* Pu2Ir5B4 [Fmmm, orthorhombic]: r²SCAN μ_Pu 4.96 μ_B
* L10 VRh: r²SCAN ε1 at 633 nm 2.4, Im(ε) at 633 nm 48
* Ac2CuO4 [I4/mmm, tetragonal]: r2SCAN shifted to the HSE06 gap refractive index perpendicular to the c axis at 589 nm 2.90, real part of the refractive index for E ∥ c at 589 nm 2.20
* V2W [P-3m1, trigonal]: r²SCAN density ρ 11.2 g/cm3
* Ca2RhPt3 [R-3m, rhombohedral]: r²SCAN formation energy -0.92 eV per atom
* Mg4GaAl [Amm2, orthorhombic]: r²SCAN ε1 at 633 nm -37, Im(ε) at 633 nm 23
* Rb3KMo2O8 [P-3m1]: r2SCAN + spin-orbit coupling electronic band gap at the r2SCAN+SOC level 5.03 eV
* Li3Ni2(CO3)4 [P1, triclinic]: r2SCAN+U effective mass of holes in a direction inclined at 10° to [01−1] 23 m0, hole effective mass mh* at 19° from the (100) normal 50 m0
* BaSr2In2 [P4/mbm, tetragonal]: r²SCAN mean Bader atomic volume of barium 42.3 Å3, mean Bader atomic volume of strontium 25.0 Å3, mean Bader atomic volume of indium 54.0 Å3
* Ba2MgIn [Imm2]: r²SCAN computed band gap 0.00 eV
* Au2ZnIn [Pmmn, orthorhombic]: r²SCAN formation energy -0.22 eV per atom
* TiV3C [Pnma, orthorhombic]: r²SCAN ⟨ε2^inter⟩ (800–2500 nm) 46
* NdCrO4 [I4_1/amd, tetragonal]: r2SCAN+U me* (DOS) 9.7 m0, effective density of states for electrons at T = 300 K 7.5e+20 cm⁻³, separation between the lowest conduction band and the next one of the same spin 0.80 eV, hole eff. mass 4.9 m0, hole density-of-states effective mass 4.3 m0, effective density of states in the valence band at 300 K 2.2e+20 cm⁻³
* Mg4Au2Ga [R-3m, rhombohedral]: r²SCAN gold 5d occupation number per atom 9.8, occupied Au 5d band center relative to the Fermi level -5.25 eV, gallium 4s occupation number per atom 1.7, occupied Ga 4s band center relative to the Fermi level -6.43 eV, gallium 4p occupation number per atom 3.4, occupied Ga 4p band center relative to the Fermi level -3.01 eV
* La6FeRh2 [P2_1/c, monoclinic]: r²SCAN formation energy -0.29 eV per atom
* YIrSbO [P4/nmm, tetragonal]: r²SCAN reflectivity for light of wavelength 450 nm 41 %, reflectivity for light of wavelength 550 nm 42 %, reflectivity for light of wavelength 633 nm 40 %, reflectivity for light of wavelength 650 nm 39 %
* Ca3Pd3Sn [Cmcm, orthorhombic]: r²SCAN bulk modulus B0 60 GPa
* CoNi2Zn [Cmmm, orthorhombic]: r²SCAN imaginary part of the dielectric constant due to interband transitions at 0.5 eV 49, imaginary part of the dielectric constant due to interband transitions at 0.75 eV 58, imaginary part of the dielectric constant due to interband transitions at 1 eV 43, imaginary part of the dielectric constant due to interband transitions at 1.25 eV 32, imaginary part of the dielectric constant due to interband transitions at 1.5 eV 26, imaginary part of the dielectric constant due to interband transitions at 2 eV 20
* NaRe2O2Cl6 [Immm, orthorhombic]: r2SCAN+rVV10 CIE 1976 lightness 67, CIELAB a* 10, b* (CIELAB color) 9, C* (CIELAB color) 14
* MgRu2Al2 [P4/mbm, tetragonal]: r²SCAN imaginary part of the dielectric constant due to interband transitions at 0.5 eV 34, imaginary part of the dielectric constant due to interband transitions at 0.75 eV 68, imaginary part of the dielectric constant due to interband transitions at 1 eV 33, imaginary part of the dielectric constant due to interband transitions at 1.25 eV 22, imaginary part of the dielectric constant due to interband transitions at 1.5 eV 19, imaginary part of the dielectric constant due to interband transitions at 2 eV 14
* Rb2MoAs2O9 [P-1, triclinic]: r2SCAN shifted to the HSE06 gap 589 nm refractive index for polarization 17° off the c-axis 1.74, RI at 589 nm (vibration direction 6° from a) 1.78, RI at 589 nm (vibration direction 33° from b) 1.86
* MgCuSn2As4 [I-4]: r2SCAN+rVV10 copper 3d occupation number per atom 9.7, occupied Cu 3d band center relative to the Fermi level -2.61 eV, tin 5s occupation number per atom 1.3, occupied Sn 5s band center relative to the Fermi level -7.70 eV, tin 5p occupation number per atom 2.2, arsenic 4s occupation number per atom 1.7
* C17H14Cl2O4 [P-1, triclinic]: r2SCAN+rVV10 formation energy -0.24 eV per atom
* AgV3O8 [P2_1/m, monoclinic]: r²SCAN hole effective mass mh* at 3° from the (100) normal 3.6 m0, hole effective mass at 3° from the c axis 8.6 m0, mh* along b 32 m0
* NaCrSi2O6 [C2/c]: r2SCAN+U shifted to the HSE06 gap 589 nm refractive index for polarization 10° off the c-axis 1.73, refractive index nb at 589 nm 1.74, RI at 589 nm (vibration direction 28° from a) 1.75; vs expt.: refractive index 1.744 (at 589 nm, least principal value)
* CaAu2Ga5 [Immm, orthorhombic]: r²SCAN distance between the nearest gold and gallium atoms 2.55 Å, distance between the nearest calcium and gold atoms 3.16 Å
* C26H31NO3 [P1, triclinic]: r2SCAN+rVV10 shifted to the HSE06 gap 589 nm refractive index for polarization 56° off the c-axis 1.67, RI at 589 nm (vibration direction 17° from b) 1.69, RI at 589 nm (vibration direction 39° from a) 1.77
* SrEuAl3O7 [Cmm2, orthorhombic]: r²SCAN europium 5d occupation number per atom 1.1, VBM-referenced center of mass of the occupied Eu 5d partial DOS -2.35 eV, europium 4f occupation number per atom 6.2, VBM-referenced center of mass of the occupied Eu 4f partial DOS -0.75 eV, aluminum 3p occupation number per atom 0.7, VBM-referenced center of mass of the occupied Al 3p partial DOS -3.02 eV
* Ag6Se2S [C2/c]: r²SCAN mean Bader atomic volume of silver 22.6 Å3, mean Bader atomic volume of selenium 29.2 Å3, mean Bader atomic volume of sulfur 21.3 Å3
* C13H13NOS [Pc, monoclinic]: r2SCAN + spin-orbit coupling hole-band spin splitting 0.00 meV, CB spin splitting 0.00 meV
* Rb2CuHgCl6 [I4/mmm, tetragonal]: r2SCAN+U+rVV10 rubidium 4p occupation number per atom 6.0, VBM-referenced center of mass of the occupied Rb 4p partial DOS -9.36 eV, copper 3d occupation number per atom 9.4, VBM-referenced center of mass of the occupied Cu 3d partial DOS -3.47 eV, mercury 5d occupation number per atom 9.9, VBM-referenced center of mass of the occupied Hg 5d partial DOS -5.99 eV
* SbSCl9 [C2/m, monoclinic]: r2SCAN+rVV10 formation energy -0.69 eV per atom